DFT results

Within DFT-r2SCAN, VAuGa (space group P21/m) is found to have a V 3d partial density of states at the Fermi level per eV per V atom of 0.42, an Au 5d partial density of states at the Fermi level per eV per Au atom of 0.061, a Ga 4s partial density of states at the Fermi level per eV per Ga atom of 0.024 and a Ga 4p partial density of states at the Fermi level per eV per Ga atom of 0.22. CaAu4Ge2 (space group C2/m) was studied in DFT-r2SCAN, where its Ca 3d partial density of states at the Fermi level per eV per Ca atom equals 0.14, its Au 5d partial density of states at the Fermi level per eV per Au atom equals 0.049, its Ge 4s partial density of states at the Fermi level per eV per Ge atom equals 0.046 and its Ge 4p partial density of states at the Fermi level per eV per Ge atom equals 0.24. Within DFT-r2SCAN, Mg14HfNb (space group Amm2) is found to have a Hf 5d partial density of states at the Fermi level per eV per Hf atom of 1.62 and a Nb 4d partial density of states at the Fermi level per eV per Nb atom of 1.54. Within DFT-r2SCAN, Ni3Sb2S2 (space group I213) is found to have a Ni 3d partial density of states at the Fermi level per eV per Ni atom of 0.26, a Sb 5s partial density of states at the Fermi level per eV per Sb atom of 0.045, a Sb 5p partial density of states at the Fermi level per eV per Sb atom of 0.28 and a S 3p partial density of states at the Fermi level per eV per S atom of 0.16. Within DFT-r2SCAN, Ti2AuAl3 (space group R-3m) is found to have a Ti 3d partial density of states at the Fermi level per eV per Ti atom of 1.45, an Au 5d partial density of states at the Fermi level per eV per Au atom of 0.10 and an Al 3p partial density of states at the Fermi level per eV per Al atom of 0.19. LuRhIn (space group Pnma) was studied in DFT-r2SCAN, where its Lu 5d partial density of states at the Fermi level per eV per Lu atom equals 0.41, its Lu 4f partial density of states at the Fermi level per eV per Lu atom equals 0.003, its Rh 4d partial density of states at the Fermi level per eV per Rh atom equals 0.35, its In 5s partial density of states at the Fermi level per eV per In atom equals 0.046 and its In 5p partial density of states at the Fermi level per eV per In atom equals 0.38. Within DFT-r2SCAN, ScTi2InC (space group P4/mmm) is found to have a Sc 3d partial density of states at the Fermi level per eV per Sc atom of 0.45, a Ti 3d partial density of states at the Fermi level per eV per Ti atom of 0.92, an In 5s partial density of states at the Fermi level per eV per In atom of 0.001, an In 5p partial density of states at the Fermi level per eV per In atom of 0.018 and a C 2p partial density of states at the Fermi level per eV per C atom of 0.046. Within DFT-r2SCAN, Ta4NbRu3 (space group P4/mmm) is found to have a Ta 5d partial density of states at the Fermi level per eV per Ta atom of 0.45, a Nb 4d partial density of states at the Fermi level per eV per Nb atom of 0.30 and a Ru 4d partial density of states at the Fermi level per eV per Ru atom of 0.57. FrInBi2 (space group C2/c) was studied in r²SCAN+rVV10, where its In 5s partial density of states at the Fermi level per eV per In atom equals 0.003, its In 5p partial density of states at the Fermi level per eV per In atom equals 0.019, its Bi 6s partial density of states at the Fermi level per eV per Bi atom equals 0.002 and its Bi 6p partial density of states at the Fermi level per eV per Bi atom equals 0.068. Within r²SCAN+rVV10, Tl3InNp2S6 (space group C2/m) is found to have a S 3p partial density of states at the Fermi level per eV per S atom of 0.012. Sc2CO (space group Pmmn) was studied in DFT-r2SCAN, where its Sc 3d partial density of states at the Fermi level per eV per Sc atom equals 0.022, its C 2p partial density of states at the Fermi level per eV per C atom equals 0.027 and its O 2p partial density of states at the Fermi level per eV per O atom equals 0.005. Hf2Ni2Si3 (space group Cmcm) was studied in DFT-r2SCAN, where its Hf 5d partial density of states at the Fermi level per eV per Hf atom equals 0.53, its Ni 3d partial density of states at the Fermi level per eV per Ni atom equals 0.43 and its Si 3p partial density of states at the Fermi level per eV per Si atom equals 0.13. Ni2FeGe (space group P4/mmm) was studied in DFT-r2SCAN, where its Ni 3d partial density of states at the Fermi level per eV per Ni atom equals 0.40, its Fe 3d partial density of states at the Fermi level per eV per Fe atom equals 0.42, its Ge 4s partial density of states at the Fermi level per eV per Ge atom equals 0.009 and its Ge 4p partial density of states at the Fermi level per eV per Ge atom equals 0.10. Within DFT-r2SCAN, Rh12GaB6 (space group Im-3) is found to have a Rh 4d partial density of states at the Fermi level per eV per Rh atom of 0.94, a Ga 4s partial density of states at the Fermi level per eV per Ga atom of 0.086, a Ga 4p partial density of states at the Fermi level per eV per Ga atom of 0.089 and a B 2p partial density of states at the Fermi level per eV per B atom of 0.080. La2Ir2Si2B (space group C2/m) was studied in DFT-r2SCAN, where its La 5d partial density of states at the Fermi level per eV per La atom equals 0.46, its La 4f partial density of states at the Fermi level per eV per La atom equals 0.082, its Ir 5d partial density of states at the Fermi level per eV per Ir atom equals 0.31, its Si 3p partial density of states at the Fermi level per eV per Si atom equals 0.22 and its B 2p partial density of states at the Fermi level per eV per B atom equals 0.13. Sr3Ag3Zn2 (space group Cmcm) was studied in DFT-r2SCAN, where its Sr 4d partial density of states at the Fermi level per eV per Sr atom equals 0.69, its Ag 4d partial density of states at the Fermi level per eV per Ag atom equals 0.029 and its Zn 3d partial density of states at the Fermi level per eV per Zn atom equals 0.005. Within DFT-r2SCAN, Nb5Rh4Au (space group P4/mmm) is found to have a Nb 4d partial density of states at the Fermi level per eV per Nb atom of 1.06, a Rh 4d partial density of states at the Fermi level per eV per Rh atom of 0.42 and an Au 5d partial density of states at the Fermi level per eV per Au atom of 0.14. Within DFT-r2SCAN, Sr2Ir5Ga4 (space group Fmmm) is found to have a Sr 4d partial density of states at the Fermi level per eV per Sr atom of 0.23, an Ir 5d partial density of states at the Fermi level per eV per Ir atom of 0.73, a Ga 4s partial density of states at the Fermi level per eV per Ga atom of 0.045 and a Ga 4p partial density of states at the Fermi level per eV per Ga atom of 0.39. BaMg2Au2Sn2 (space group R-3m) was studied in DFT-r2SCAN, where its Ba 5d partial density of states at the Fermi level per eV per Ba atom equals 0.51, its Au 5d partial density of states at the Fermi level per eV per Au atom equals 0.047, its Sn 5s partial density of states at the Fermi level per eV per Sn atom equals 0.012 and its Sn 5p partial density of states at the Fermi level per eV per Sn atom equals 0.34. Within DFT-r2SCAN, LuCoC2 (space group Amm2) is found to have a Lu 5d partial density of states at the Fermi level per eV per Lu atom of 0.25, a Lu 4f partial density of states at the Fermi level per eV per Lu atom of 0.005, a Co 3d partial density of states at the Fermi level per eV per Co atom of 0.88 and a C 2p partial density of states at the Fermi level per eV per C atom of 0.14. Within DFT-r2SCAN, LaZn2Ga5 (space group Immm) is found to have a La 5d partial density of states at the Fermi level per eV per La atom of 0.56, a La 4f partial density of states at the Fermi level per eV per La atom of 0.14, a Zn 3d partial density of states at the Fermi level per eV per Zn atom of 0.011, a Ga 4s partial density of states at the Fermi level per eV per Ga atom of 0.095 and a Ga 4p partial density of states at the Fermi level per eV per Ga atom of 0.19. Within DFT-r2SCAN, ZrTaGa (space group P4/nmm) is found to have a Zr 4d partial density of states at the Fermi level per eV per Zr atom of 1.09, a Ta 5d partial density of states at the Fermi level per eV per Ta atom of 0.85, a Ga 4s partial density of states at the Fermi level per eV per Ga atom of 0.011 and a Ga 4p partial density of states at the Fermi level per eV per Ga atom of 0.24. Within DFT-r2SCAN, Ra2BiIrO6 (space group Fm-3m) is found to have a Ra 6d partial density of states at the Fermi level per eV per Ra atom of 0.069, a Bi 6s partial density of states at the Fermi level per eV per Bi atom of 0.001, a Bi 6p partial density of states at the Fermi level per eV per Bi atom of 0.046, an Ir 5d partial density of states at the Fermi level per eV per Ir atom of 1.87 and an O 2p partial density of states at the Fermi level per eV per O atom of 0.22. Zr3IrZn2 (space group P-3m1) was studied in DFT-r2SCAN, where its Zr 4d partial density of states at the Fermi level per eV per Zr atom equals 0.86, its Ir 5d partial density of states at the Fermi level per eV per Ir atom equals 0.77 and its Zn 3d partial density of states at the Fermi level per eV per Zn atom equals 0.009. Bi2Cu2InO4Te2 (space group I4/mmm) was studied in r²SCAN+rVV10, where its Bi 6s partial density of states at the Fermi level per eV per Bi atom equals 0.019, its Bi 6p partial density of states at the Fermi level per eV per Bi atom equals 0.045, its Cu 3d partial density of states at the Fermi level per eV per Cu atom equals 0.20, its In 5s partial density of states at the Fermi level per eV per In atom equals 0.00, its In 5p partial density of states at the Fermi level per eV per In atom equals 0.001 and its O 2p partial density of states at the Fermi level per eV per O atom equals 0.018. Within DFT-r2SCAN, BiSc6S4 (space group Cmcm) is found to have a Bi 6s partial density of states at the Fermi level per eV per Bi atom of 0.006, a Bi 6p partial density of states at the Fermi level per eV per Bi atom of 0.069, a Sc 3d partial density of states at the Fermi level per eV per Sc atom of 0.82 and a S 3p partial density of states at the Fermi level per eV per S atom of 0.049. Ti4CSb2P (space group P-3m1) was studied in DFT-r2SCAN, where its Ti 3d partial density of states at the Fermi level per eV per Ti atom equals 0.99, its C 2p partial density of states at the Fermi level per eV per C atom equals 0.11, its Sb 5s partial density of states at the Fermi level per eV per Sb atom equals 0.019, its Sb 5p partial density of states at the Fermi level per eV per Sb atom equals 0.49 and its P 3p partial density of states at the Fermi level per eV per P atom equals 0.13. MnPt15In4 (space group P4/mmm) was studied in DFT-r2SCAN, where its Mn 3d partial density of states at the Fermi level per eV per Mn atom equals 0.37, its Pt 5d partial density of states at the Fermi level per eV per Pt atom equals 0.93, its In 5s partial density of states at the Fermi level per eV per In atom equals 0.16 and its In 5p partial density of states at the Fermi level per eV per In atom equals 0.099. VCrFe2 (space group Cmm2) was studied in DFT-r2SCAN, where its V 3d partial density of states at the Fermi level per eV per V atom equals 0.69, its Cr 3d partial density of states at the Fermi level per eV per Cr atom equals 0.85 and its Fe 3d partial density of states at the Fermi level per eV per Fe atom equals 0.47. Au3Sb2Te2 (space group P-1) was studied in r²SCAN+rVV10, where its Au 5d partial density of states at the Fermi level per eV per Au atom equals 0.074, its Sb 5s partial density of states at the Fermi level per eV per Sb atom equals 0.046, its Sb 5p partial density of states at the Fermi level per eV per Sb atom equals 0.36, its Te 5s partial density of states at the Fermi level per eV per Te atom equals 0.025 and its Te 5p partial density of states at the Fermi level per eV per Te atom equals 0.39. Within DFT-r2SCAN, YMg2Ga6 (space group P6/mmm) is found to have an Y 4d partial density of states at the Fermi level per eV per Y atom of 0.74, a Ga 4s partial density of states at the Fermi level per eV per Ga atom of 0.059 and a Ga 4p partial density of states at the Fermi level per eV per Ga atom of 0.27. BaScMgPt2 (space group I-4m2) was studied in DFT-r2SCAN, where its Ba 5d partial density of states at the Fermi level per eV per Ba atom equals 0.45, its Sc 3d partial density of states at the Fermi level per eV per Sc atom equals 0.73 and its Pt 5d partial density of states at the Fermi level per eV per Pt atom equals 0.10.